Computed values

crystal & space group & method & remark & mixing enthalpy with respect to Pm$\bar{3}$m SrTiO$_{3}$ and Pm$\bar{3}$m SrZrO$_{3}$ [meV per atom] \\
\hline
cubic ordered SrZr$_{0.5}$Ti$_{0.5}$O$_{3}$ & Fm$\bar{3}$m, #225 & PBE & doubtful: the cell and its end members may not have kept one structure & 1.527 \\